Calculated properties

tetragonal Ba2Y2Ge2O (space group I4/mmm), (100) surface plane, film thickness 9.3 Å | DFT-PBEsol | computed energy band gap 0.0 eV
HfZr2Se3Te3, Br atom occupying a Te lattice site (site 3 of 3) in a sheet, 1 in every 9 substituted | DFT-r2SCAN | substitutional energy -0.9 eV
monoclinic Be2Zn3SSe4 (space group Cm), neutral S interstitial, 30-atom simulation cell | DD-r2SCANH | computed largest gap near EF 3.844 eV | computed HOMO-LUMO energy gap ΔEHL 3.844 eV
Y3Ag2In (space group P4/mmm), (101) surface, 13.7 Å film | TM | work function φ 3.5 eV
ScRh3 (space group Pm-3m), (111) surface, 6.7 Å film | DFT-PBEsol | density of states N(E) averaged over approximately EF ± 0.2 eV 1.273 states/eV per atom
monoclinic HfPTe (space group C2/m), neutral Hf vacancy, 30-atom simulation cell | DFT-r2SCAN | density of states N(E) averaged over approximately EF ± 0.4 eV 0.309 states/eV per atom
Ni (space group Fm-3m), Nb substituting for Ni, 1 in 27 | HSE12s (remark: doubtful: the cells may be in different spin or electronic states, so their differences needn't come from the stated change) | density of states N(E) averaged over approximately EF ± 0.4 eV 0.287 states/eV per atom | degree of spin polarisation around EF -20.31 % | total spin magnetic moment of the cell 23.63 μ_B | largest atomic spin magnetic moment 1.235 μ_B
hexagonal ZrMn6AlSn5 (space group P-6m2) | DFT-PBEsol | net spin moment 0.9 μB/atom
monoclinic Hf2Zr2Ta3NbSn4 (space group C2) | DFT-r2SCAN | density 10.87 g/cm³ | nearest-neighbor distance averaged over all atoms 2.893 angstrom | unit cell dimension a 5.733 angstrom | cell length b 15.32 angstrom | length of lattice vector c 5.738 angstrom | conventional unit-cell parameter β 90.29 °
orthorhombic dibarium silicate, S atom occupying an O lattice site (site 2 of 3), 1 in every 16 substituted | DFT-HSE06 | computed largest gap near EF 5.859 eV | computed HOMO-LUMO energy gap ΔEHL 5.859 eV
monoclinic CoVS3 (space group P21/m), neutral vanadium antisite on the Co site, 30-atom simulation cell | DFT (LDA) | density of states N(E) averaged over approximately EF ± 0.4 eV 0.676 states/eV per atom | degree of spin polarisation around EF 7.30 % | total spin magnetic moment of the cell 1.87 μ_B | largest atomic spin magnetic moment 1.212 μ_B
Y3AgPd2Si2Ge (space group Amm2) | LAK | density of states N(E) averaged over approximately EF ± 0.4 eV 0.472 states/eV per atom